| compound | space group | theory | calculated widest gap near the Fermi level [eV] | calculated gap between filled and empty levels [eV] |
|---|---|---|---|---|
| Zn2Sn3CdO6 | #8 | HSE06+D3(BJ) | 2.145 | 2.145 |